Calculated properties

Au-Al compound Au₂Al, slab cut parallel to the (110) plane, roughly 10 Å in thickness, outermost Au sites occupied by Cu
functional: HSE
work function: 4.47 eV

AlInPSb (0 1 0) surface [P2₁/m], film 9.9 angstroms in thickness
functional: DFT-LDA
work function: 4.66 eV

Pd₂InSb (palladium indium antimonide) [P2₁/c], (0 0 1) facet, film 15.4 angstroms in thickness
functional: r²SCAN
work function: 4.43 eV

Pd-Au-Sn compound Pd₃AuSn₆ [R-3m], (11-20) facet, film 8.8 angstroms in thickness
functional: r2SCAN+SOC
work function: 4.53 eV

Nb-Mo-Al compound NbMoAl₆ [C2/m], (0 1 0) facet, film 5.8 angstroms in thickness
functional: r²SCAN
work function: 4.39 eV

ZrTi₃Te₈ (zirconium titanium telluride), I substitutional on Te (next to 3 Ti) in a sheet, on 1 of 24 sublattice sites
functional: r2SCAN+rVV10
remark: doubtful
work function: 4.86 eV

alpha-CV₂ (0 0 1) surface, film 10.0 angstroms in thickness
functional: r²SCAN
work function: 3.28 eV

SrIn₂P₂ (strontium indium phosphide) [R-3m], (11-20) facet, film 6.1 angstroms in thickness
functional: GGA-PBEsol
remark: doubtful
work function: 3.74 eV

Mg-Pd-Sn compound Mg₂PdSn₂ [I4₁/amd], (0 0 1) facet, film 14.7 angstroms in thickness
functional: HISS
work function: 4.13 eV

Ge3Si2C [P3m1], (11-20) surface, 7.4 Å film
functional: GGA-PBEsol
work function: 4.64 eV

Ti2Ag [I4/mmm], (100) surface, 5.8 Å film
functional: r²SCAN
work function: 3.59 eV

Fe₃Si₄ (iron silicide) [C2/m], (0 0 1) facet, film 8.9 angstroms in thickness
functional: r²SCAN
remark: doubtful
work function: 4.36 eV

Sc-Ga compound Sc₃Ga [Pm-3m], (1 1 1) facet, film 10.0 angstroms in thickness
functional: r²SCAN
work function: 3.72 eV

KNa₂Sb (potassium sodium antimonide), slab cut parallel to the (110) plane, film thickness ~8 Å
functional: N12
work function: 3.02 eV

Zr3N2 [Immm], (100) surface, 9.8 Å film
functional: TM
work function: 3.13 eV

W-Ru compound WRu₂ [I4₁/amd], (0 0 1) facet, film 5.9 angstroms in thickness
functional: HSE
work function: 4.98 eV

Ir8Cu [I4/mmm], (100) surface, 12.1 Å film
functional: BEEF-vdW
work function: 5.15 eV

Ra₂AuO₃ (radium gold oxide), slab cut parallel to the (001) plane, thickness: approx. 13 Å, indexing: ordered cell
functional: r²SCAN
work function: 1.25 eV

Ta₄Ga₂N (tantalum gallium nitride) [Pbam], (1 0 0) facet, film 7.2 angstroms in thickness
functional: HSE12s
work function: 4.36 eV

Ru₂YGeSi (1 0 0) surface [I4mm], film 6.2 angstroms in thickness
functional: HSE
work function: 4.41 eV

Sr-Ir compound Sr₂Ir [Fm-3m], (1 1 0) facet, film 12.6 angstroms in thickness
functional: HSE
work function: 2.83 eV

MnFe2Ni2 [R-3m], (0001) surface, 4.0 Å film
functional: DFT-LDA
work function: 4.19 eV

Ni2Ga2Al [P-3m1], (11-20) surface, 6.0 Å film
functional: GGA-PBEsol
work function: 4.78 eV

Ta₂MoN₃ (tantalum molybdenum nitride) [Pmc2₁], (1 1 0) facet, film 8.2 angstroms in thickness
functional: GGA-PBEsol
work function: 3.88 eV